First-principles data

We ran PET-OMat-S (machine-learned potential) on MnMoP2 (space group P63/mmc, hexagonal) and found that its lowest optical-branch frequency at the BZ center (negative for an imaginary mode) is 128.7 cm-1.

We ran r²SCAN on Co4SiGe (space group Pmc21) and found that its average DOS within approximately ±0.4 eV of the Fermi level is 0.707 states/eV per atom, its spin polarization P close to the Fermi level is -40.12 % and its highest spin moment of any atom is 1.167 Bohr magnetons.

When Ga2Al5Bi7 (space group R3m, rhombohedral) is calculated with PET-OMat-S (machine-learned potential), the G_VRH is 21.03 GPa, the modulus of elasticity (Hill average) is 53.14 GPa, the single-crystal elastic constant C11 is 69.94 GPa, the single-crystal elastic constant C12 is 23.69 GPa, the single-crystal elastic constant C13 is 18.88 GPa and the single-crystal elastic constant C33 is 74.48 GPa.

When TiSn3S2Se4Te2 (space group P3m1, trigonal) (lattice parameters set to TiMo3S2Se4Te2 values) is calculated with HSE06+D3(BJ), the average DOS within approximately ±0.4 eV of the Fermi level is 0.451 states/eV per atom.